DFT results

H_1 on Mo(100) | transition-state theory on PBEsol (remark: the same calculation in r2SCAN+rVV10 missed its lab check on barriers; the search for paths was incomplete; a saddle lies slightly off the traced path; the prefactor is assumed, and may be tenfold off) | k_hop,2 per path, second-easiest direction (T = 25 °C) 2.2e+09 s⁻¹ | k_hop,2 per path, second-easiest direction (T = 100 °C) 1.4e+10 s⁻¹ | k_hop,2 per path, second-easiest direction (T = 250 °C) 1.2e+11 s⁻¹ | k_hop,2 per path, second-easiest direction (T = 400 °C) 4.2e+11 s⁻¹